Calculated properties

RbAuTe in P63/mmc was studied in hybrid DFT (HSE06), where its theoretical HOMO-LUMO energy gap ΔE_HL equals 0.047 eV. Within r²SCAN0, the Ru_Sn defect in ilmenite-type calcium stannate (1 of 8 replaced) is found to have a theoretical HOMO-LUMO energy gap ΔE_HL of 3.557 eV, a total spin magnetic moment of the cell of 2 μB and a largest single-site spin moment (m_max) of 1.416 μB. Pb substituting for Zn in chalcopyrite ZnSnAs2 in I-42d (1 in 8) was studied in DFT (r2SCAN), where its theoretical HOMO-LUMO energy gap ΔE_HL equals 0.000 eV. Within r²SCAN+D3(BJ)-ATM, the neutral Ga_As defect (site 1 of 3) in Ga5Al3P5As3 in Pm, No. 6 (32 atoms/cell) (remark: doubtful: the moment doesn't fit the electron count, so bands are partly filled on this k-mesh) is found to have a theoretical HOMO-LUMO energy gap ΔE_HL of 0.000 eV. Within r²SCANh+SOC, the neutral v_Ti defect in TiPtS3Se in Cm, No. 8 (36 atoms/cell) is found to have a theoretical HOMO-LUMO energy gap ΔE_HL of 0.573 eV. The Nb_Cd defect in cinnabar-type cadmium telluride (1 of 12 replaced) was studied in TASK, where its theoretical HOMO-LUMO energy gap ΔE_HL equals 0.064 eV. Within hybrid DFT (HSE06), the neutral Va_S defect (site 2 of 3) in a sheet of V2Sn2S3Se5 (36 atoms/cell) (remark: doubtful: the cells may be in different spin or electronic states, so their differences needn't come from the stated change) is found to have a theoretical HOMO-LUMO energy gap ΔE_HL of 0.873 eV. Within DFT (LDA), the neutral H_i defect in Mg2Cd2S3Se in Cmmm, No. 65 (32 atoms/cell) is found to have a theoretical HOMO-LUMO energy gap ΔE_HL of 0.000 eV. Sn5Ge4Si3 in P3m1, No. 156 was studied in vdW-DF3-opt1, where its theoretical HOMO-LUMO energy gap ΔE_HL equals 0.000 eV. Within DFT (PBEsol), the neutral Te_Hg defect in HgZn4S2Te3 in R3m, No. 160 (40 atoms/cell) (remark: doubtful: the moment doesn't fit the electron count, so bands are partly filled on this k-mesh) is found to have a theoretical HOMO-LUMO energy gap ΔE_HL of 0.000 eV. The Cl_F defect (next to 1 Sc) in ScAg2CoF7 in Imma, No. 74 (1 of 28 replaced) was studied in hybrid DFT (HSE06) (remark: not the ground state; doubtful), where its theoretical HOMO-LUMO energy gap ΔE_HL equals 3.188 eV. The Cu_Zn defect (next to 2 Se and 2 Te) in HgZnSeTe in P1, No. 1 (1 of 8 replaced) was studied in DFT (PBEsol), where its theoretical HOMO-LUMO energy gap ΔE_HL equals 0.000 eV. The Co_Li defect (site 1 of 3) in Li7TaO6 in R3, No. 146 (1 of 14 replaced) was studied in HISS, where its theoretical HOMO-LUMO energy gap ΔE_HL equals 3.438 eV, its total spin magnetic moment of the cell equals 2 μB and its largest single-site spin moment (m_max) equals 1.909 μB. The Te_P defect in FePSe in P21/c, No. 14 (1 of 12 replaced) was studied in WC, where its theoretical HOMO-LUMO energy gap ΔE_HL equals 0.000 eV. The Ir_Ni defect in NiHgF6 in R-3, No. 148 (1 of 4 replaced) was studied in hybrid DFT (HSE06), where its theoretical HOMO-LUMO energy gap ΔE_HL equals 0.952 eV, its total spin magnetic moment of the cell equals 1 μB and its largest single-site spin moment (m_max) equals 0.790 μB. Within DD-PBE0, the Co_Li defect in LiSc2NbO6 in R3, No. 146 (1 of 4 replaced) is found to have a theoretical HOMO-LUMO energy gap ΔE_HL of 2.368 eV, a total spin magnetic moment of the cell of 2 μB and a largest single-site spin moment (m_max) of 1.972 μB.